Calculated properties

Q: What does PBE+D3(BJ) give for a substitutional Pb impurity at the Al site (site 2 of 2) in InGaAl2O6 (space group #146) (1 out of 8) (remark: doubtful: it includes the strain energy of another functional's geometry)?
A: The energy of substitution is 6.79 eV.

Task: estimate the PBE+D3(BJ) result for a substitutional Al impurity at the Sn site (site 2 of 2) in Sn2GeSiO8 (space group #35) (1 out of 4) (remark: doubtful: it includes the strain energy of another functional's geometry).
Answer: energy of substitution -1.93 eV

Q: What does DFT-PBE give for a substitutional C impurity at the N site (next to 3 Al and 3 Sc) in YScAlN3 (space group #156) (1 out of 12)?
A: The energy of substitution is 3.46 eV.

Task: estimate the PET-MAD-S 1.6 (machine-learned potential) result for Sc substituting for Zr (next to 2 C and 4 N) in Zr2CN (space group P4/mmm) (1 in 16).
Answer: energy of substitution -0.25 eV

Task: estimate the DFT-PBE result for Sc substituting for Ta in TaSi3C4 (space group P3m1) (1 in 4).
Answer: energy of substitution -0.50 eV

Task: estimate the DFT-PBEsol result for a substitutional Mn impurity at the Fe site in rhombohedral bismuth iron oxide (space group #161) (1 out of 6).
Answer: energy of substitution -0.89 eV

Task: estimate the LAK result for a substitutional In impurity at the Ge site in LaAl2Ge2 (space group #164) (1 out of 12) (remark: doubtful: it includes the strain energy of another functional's geometry).
Answer: energy of substitution 0.83 eV

Task: estimate the DFT-r2SCAN result for a substitutional Pb impurity at the In site in Ba3In2O5F2 (space group #139) (1 out of 4) (remark: doubtful: it includes the strain energy of another functional's geometry).
Answer: energy of substitution 2.64 eV

Task: estimate the DFT-PBEsol result for Co substituting for Fe in NaFeAs (space group P4/nmm) (1 in 8).
Answer: energy of substitution -0.36 eV

Q: What does DFT-PBE give for a substitutional Mn impurity at the Li site in Heusler LiAg2In (1 out of 8) (remark: doubtful: it includes the strain energy of another functional's geometry)?
A: The energy of substitution is 1.22 eV.

Task: estimate the DFT-PBE result for a substitutional As impurity at the Te site (site 3 of 5) in Mg2BeCd2Te5 (space group #8) (1 out of 15).
Answer: energy of substitution 1.61 eV

Task: estimate the r2SCAN+D3(BJ) result for a substitutional Ge impurity at the Al site in InAlAsSb (space group #160) (1 out of 7) (remark: doubtful: it includes the strain energy of another functional's geometry).
Answer: energy of substitution 1.53 eV

Q: What does MACE-MPA-0 (machine-learned potential) give for Sc substituting for Li in Li (space group P-3m1) (1 in 72)?
A: The energy of substitution is 0.91 eV.

Q: What does DFT-r2SCAN give for a substitutional Nb impurity at the Zr site in HfSnZr2O6S2 (space group #42) (1 out of 4) (remark: doubtful: it includes the strain energy of another functional's geometry)?
A: The energy of substitution is 3.19 eV.

Task: estimate the DFT-PBE result for a substitutional Mg impurity at the Al site in delafossite silver aluminium oxide (space group #166) (1 out of 7).
Answer: energy of substitution 2.32 eV

Task: estimate the DFT (LDA) result for a substitutional Pb impurity at the Ga site in cadmium gallium oxide spinel (1 out of 8) (remark: doubtful: it includes the strain energy of another functional's geometry).
Answer: energy of substitution 3.37 eV